Computed values

intermetallic Y2PtIn in P4/mmm, #123
functional: r2SCAN meta-GGA
average Bader volume per Y atom: 16.2 Å3
average Bader volume per Pt atom: 29.7 Å3
average Bader volume per In atom: 33.8 Å3

Sr2PdScO6 in P21/c
functional: HSE06 hybrid DFT
calculated smallest direct band-gap energy Eg,dir: 0.61 eV

intermetallic Zr2Rh2In in P4/mbm, #127
functional: r2SCAN meta-GGA
remark: metallic, and in good metals electrons carry most of the heat
Pugh's ductility index (B/G): 2.88
speed of longitudinal sound waves: 5.00 km s⁻¹
transverse wave speed cT: 2.43 km s⁻¹
vm: 2.74 km s⁻¹
Debye temperature TD: 307 K
minimum phonon thermal conductivity: 0.78 W/(m K)

intermetallic MnCoRuSn in F-43m, #216
functional: r2SCAN meta-GGA
unscreened Drude plasma energy: 3.75 eV
lowest plasmon energy: 19.76 eV
solar-weighted absorptance of an optically thick sample: 48 %
visible light transmittance of a 10 nm film: 21 %
mean imaginary dielectric constant ε₂ due to interband transitions at wavelengths of 800 to 2500 nm: 18

Sr3In8Al3 in Immm
functional: r2SCAN meta-GGA
reflectance at 450 nm: 70 %
reflectance at 550 nm: 69 %
reflectance at 633 nm: 66 %
reflectance at 650 nm: 66 %

CaNi5Ge3 in P4/mbm
functional: r2SCAN meta-GGA
heat of formation: -0.4 eV per atom

C7H6S5 in P-1
functional: r²SCAN+rVV10
energy offset between the first and second valence bands: 0.01 eV

CsFe2SnBr8 (cesium iron tin bromide) in P1, #1
functional: HSE06 hybrid DFT
max abs(m) in Fe atomic spheres: 3.91 μ_B
max abs(m) in Br atomic spheres: 0.15 μ_B

ScHf2Zr in R3m
functional: r2SCAN meta-GGA
imaginary part of the dielectric constant due to interband transitions at 0.5 eV: 79
imaginary part of the dielectric constant due to interband transitions at 0.75 eV: 49
imaginary part of the dielectric constant due to interband transitions at 1 eV: 37
imaginary part of the dielectric constant due to interband transitions at 1.25 eV: 33
imaginary part of the dielectric constant due to interband transitions at 1.5 eV: 24
imaginary part of the dielectric constant due to interband transitions at 2 eV: 19

CaLa9Cr5Ti5O30 in P1, #1
functional: r²SCAN+U
effective density of states at the valence band edge at 300 K: 2.8e+20 per cm³
VB1–VB2 splitting in the spin channel of the VBM: 0.03 eV
E_VBM − E_VBM(opposite spin): 0.02 eV

Cs3CaHg2Cl9 (cesium calcium mercury chloride) in P-3m1, #164
functional: r²SCAN+rVV10
average Bader volume per Cs atom: 38.3 Å3
average Bader volume per Ca atom: 12.6 Å3
average Bader volume per Hg atom: 18.9 Å3
average Bader volume per Cl atom: 31.5 Å3

TlPO4·H2O in P-1, #2
functional: r2SCAN meta-GGA
electron effective mass mn* (density of states): 0.54 m0
effective DOS Nc (T = 300 K): 1e+19 per cm³
energy distance from the lowest conduction band to the next: 1.10 eV
hole effective mass: 4.6 m0
mh* (DOS): 7.4 m0
effective density of states at the valence band edge at 300 K: 5.1e+20 per cm³

intermetallic Zr2Ir3Al9 in Cmcm, #63
functional: r2SCAN meta-GGA
average volume per atom: 16 Å³ per atom

PdSc2NpO8 (palladium scandium neptunium oxide) in Cmmm, #65
functional: HSE06 hybrid DFT
calculated band gap Eg: 2.2 eV

intermetallic Rh2ZnIn in P4/mmm, #123
functional: r2SCAN meta-GGA
In 5p electron count per atom (filled states): 2.2
indium 5p band centre (filled states only, Fermi level at zero): -3.86 eV

Y7RhBr12 (yttrium rhodium bromide) in R-3, #148
functional: r²SCAN+rVV10
modulus of elasticity in shear: 13.2 GPa
E: 32.2 GPa
Poisson coefficient: 0.22
density: 4.55 g/cc
bulk modulus: 18.0 GPa
universal anisotropy: 1.5

RbAg2ReBr8 in P-1
functional: r²SCAN+rVV10
Ag 4d PDOS at EF (states/eV/Ag atom): 0.21
Re 5d PDOS at EF (states/eV/Re atom): 0.47
Br 4p PDOS at EF (states/eV/Br atom): 0.21

scandium arsenate (ScAsO4) in Cmcm, #63
functional: r2SCAN meta-GGA
average volume per atom: 13 Å³ per atom

ThSbSe in P4/nmm, #129
functional: r²SCAN+rVV10
DOS at EF: 0.43 per eV per atom

CsRb3Cl4 (cesium rubidium chloride) in Pm-3m, #221
functional: r²SCAN+rVV10
zz component of the Cs electric-field-gradient tensor in its principal axis system: 0.00 ×10²¹ V/m²
zz component of the Rb electric-field-gradient tensor in its principal axis system: 0.00 ×10²¹ V/m²

EuAuCd in Pnma
functional: r²SCAN+U
average spin moment per Eu atom including induced moments: 7.21 μ_B

Ti2AlB2 (titanium aluminum boride) in Cmmm, #65
functional: r2SCAN meta-GGA
wavelength of the dip in R(λ): 510 nm
reflectance R(λ_dip): 45 %

ScMg2ZrAg2Au2 in P-4m2, #115
functional: r2SCAN meta-GGA
Sc 3d PDOS at EF (states/eV/Sc atom): 1.22
Zr 4d PDOS at EF (states/eV/Zr atom): 1.76
Ag 4d PDOS at EF (states/eV/Ag atom): 0.086
Au 5d PDOS at EF (states/eV/Au atom): 0.10

BaAuGa11 in C2/m
functional: r2SCAN meta-GGA
Ba 5d PDOS at EF (states/eV/Ba atom): 0.30
Au 5d PDOS at EF (states/eV/Au atom): 0.096
Ga 4s PDOS at EF (states/eV/Ga atom): 0.097
Ga 4p PDOS at EF (states/eV/Ga atom): 0.25